Computed values

Within DFT-r2SCAN, amorphous gallium zinc oxide (Ga:Zn = 1:1 in atomic ratio) with interstitial oxygen (charge -1, with O bonded to Ga at 1.83 Å, Ga at 1.94 Å) (remark: a learned potential made the glass; a lower form of another sort isn't counted; the holes would rather be in the valence band) is found to have a Bader effective charge of that O of -1.03 e.